Simulation summary

## thortveitite-type Mg2As2O7
r2SCAN results
mean distance from the As site to its 5 nearest neighbours: 1.864 Å